Computed values

According to r²SCAN, hydrogen interstitial (H_i) in amorphous InGaZnO4 (hydroxyl form, q = -1, O bound to Ga/In at 1.98/2.14 Å, next-closest O to H 1.82 Å away) (remark: a learned potential made the glass; this method's wavenumbers just missed their lab check) has a harmonic O-H stretch wavenumber of 3276 cm-1, a O-H bond length of 0.988 Å and a Bader charge of H of 0.62 e.
At the r²SCAN level, interstitial H in non-crystalline In-Zn oxide of metal ratio In:Zn = 1:5 (q = -1, hydroxyl site: O coordinated by Zn (1.99 Å), Zn (2.02 Å), In (2.58 Å), next O 1.65 Å away from H) (remark: a learned potential made the glass; this method's wavenumbers just missed their lab check) shows a harmonic O-H stretch wavenumber of 3113 cm-1, a O-H bond length of 0.995 Å and a Bader charge of H of 0.60 e.
According to r²SCAN, H at an interstitial site in amorphous In-Ga-Zn oxide (In:Ga:Zn = 2:2:1 at. ratio) (q = +1, O–H group with O–Zn = 1.99 Å, O–In = 2.17, 2.59 Å, H···O = 1.56 Å to the next O) (remark: a learned potential made the glass; this method's wavenumbers just missed their lab check) has a harmonic O-H stretch wavenumber of 2840 cm-1, a O-H bond length of 1.010 Å and a Bader charge of H of 0.63 e.
According to r²SCAN, H at an interstitial site in amorphous In-Ga-Zn oxide (In:Ga:Zn = 1:1:2 at. ratio) (hydroxyl form, q = +1, O bound to Ga/In at 2.07/2.12 Å, next-closest O to H 2.0 Å away) (remark: a learned potential made the glass; this method's wavenumbers just missed their lab check) has a harmonic O-H stretch wavenumber of 3482 cm-1, a O-H bond length of 0.979 Å and a Bader charge of H of 0.59 e.
At the r²SCAN level, interstitial H in amorphous In-Ga-Zn oxide (In:Ga:Zn = 4:2:3) (charge +1, as a hydroxyl whose O is bonded to In at 2.08 Å, In at 2.18 Å, Zn at 2.27 Å, with the next O 1.5 Å from H) (remark: a learned potential made the glass; this method's wavenumbers just missed their lab check) shows a harmonic O-H stretch wavenumber of 2817 cm-1, a O-H bond length of 1.010 Å and a Bader charge of H of 0.64 e.
At the r²SCAN level, interstitial H in non-crystalline In-Ga oxide of metal ratio In:Ga = 1:1 (q = -1, O–H group with O–Ga = 1.88, 1.96 Å and H···O = 1.55 Å to the next O) (remark: a learned potential made the glass; this method's wavenumbers just missed their lab check) shows a harmonic O-H stretch wavenumber of 2902 cm-1, a O-H bond length of 1.002 Å and a Bader charge of H of 0.63 e.
According to r²SCAN, H at an interstitial site in amorphous In-Ga-Zn oxide (In:Ga:Zn = 2:1:1 at. ratio) (charge state +1, present as –OH, cation shell of O: Zn (2.04 Å), In (2.14 Å), Ga (2.18 Å), second O neighbor of H at 1.53 Å) (remark: a learned potential made the glass; this method's wavenumbers just missed their lab check) has a harmonic O-H stretch wavenumber of 2594 cm-1, a O-H bond length of 1.022 Å and a Bader charge of H of 0.62 e.
At the r²SCAN level, interstitial H in non-crystalline In-Ga oxide of metal ratio In:Ga = 2:1 (q = +1, O–H group with O–In = 2.19, 2.26 Å and H···O = 2.07 Å to the next O) (remark: a learned potential made the glass; this method's wavenumbers just missed their lab check) shows a harmonic O-H stretch wavenumber of 3454 cm-1, a O-H bond length of 0.982 Å and a Bader charge of H of 0.61 e.
At the r²SCAN level, H at an interstitial site in amorphous In-Ga-Zn oxide (In:Ga:Zn = 10:1:1 at. ratio) (q = +1, hydroxyl site: O coordinated by In (2.16 Å), In (2.16 Å), Zn (2.39 Å), next O 1.75 Å away from H) (remark: a learned potential made the glass; this method's wavenumbers just missed their lab check) shows a harmonic O-H stretch wavenumber of 3307 cm-1, a O-H bond length of 0.985 Å and a Bader charge of H of 0.60 e.
At the r²SCAN level, H at an interstitial site in amorphous In-Ga-Zn oxide (In:Ga:Zn = 1:4:1 at. ratio) (q = -1, O–H group with O–Ga = 1.85, 1.87 Å and H···O = 1.41 Å to the next O) (remark: a learned potential made the glass; this method's wavenumbers just missed their lab check) shows a harmonic O-H stretch wavenumber of 1970 cm-1, a O-H bond length of 1.062 Å and a Bader charge of H of 0.65 e.
According to r²SCAN, interstitial H in non-crystalline In-Zn oxide of metal ratio In:Zn = 1:2 (charge +1, hydroxyl O bonded to Zn at 1.95, 1.99 and 2.04 Å, next O at 1.49 Å from H) (remark: a learned potential made the glass; this method's wavenumbers just missed their lab check) has a harmonic O-H stretch wavenumber of 2459 cm-1, a O-H bond length of 1.030 Å and a Bader charge of H of 0.64 e.
At the r²SCAN level, H at an interstitial site in amorphous In-Ga-Zn oxide (In:Ga:Zn = 1:1:4 at. ratio) (charge state -1, present as –OH, cation shell of O: Zn (2.04 Å), Ga (2.07 Å), Zn (2.31 Å), second O neighbor of H at 1.7 Å) (remark: a learned potential made the glass; this method's wavenumbers just missed their lab check) shows a harmonic O-H stretch wavenumber of 3224 cm-1, a O-H bond length of 0.988 Å and a Bader charge of H of 0.61 e.
At the r²SCAN level, interstitial H in amorphous In-Ga-Zn oxide (In:Ga:Zn = 3:2:1) (charge -1, as a hydroxyl whose O is bonded to In at 2.25 Å, In at 2.29 Å, In at 2.41 Å, with the next O 2.35 Å from H) (remark: a learned potential made the glass; this method's wavenumbers just missed their lab check) shows a harmonic O-H stretch wavenumber of 3515 cm-1, a O-H bond length of 0.974 Å and a Bader charge of H of 0.53 e.
According to r²SCAN, interstitial H in non-crystalline In-Sn oxide of metal ratio In:Sn = 9:1 (hydroxyl form, q = +1, O bound to Sn/In at 2.05/2.17 Å, next-closest O to H 1.63 Å away) (remark: a learned potential made the glass; this method's wavenumbers just missed their lab check) has a harmonic O-H stretch wavenumber of 2988 cm-1, a O-H bond length of 0.997 Å and a Bader charge of H of 0.63 e.
According to r²SCAN, interstitial H in non-crystalline In-Ga oxide of metal ratio In:Ga = 3:1 (charge -1, hydroxyl O bonded to In at 2.15, 2.34 and 2.37 Å, next O at 2.14 Å from H) (remark: a learned potential made the glass; this method's wavenumbers just missed their lab check) has a harmonic O-H stretch wavenumber of 3588 cm-1, a O-H bond length of 0.975 Å and a Bader charge of H of 0.59 e.
At the r²SCAN level, H at an interstitial site in amorphous In-Ga-Zn oxide (In:Ga:Zn = 1:2:1 at. ratio) (q = +1, O–H group with O–Ga = 1.89, 2.05 Å and H···O = 1.65 Å to the next O) (remark: a learned potential made the glass; this method's wavenumbers just missed their lab check) shows a harmonic O-H stretch wavenumber of 2995 cm-1, a O-H bond length of 1.001 Å and a Bader charge of H of 0.62 e.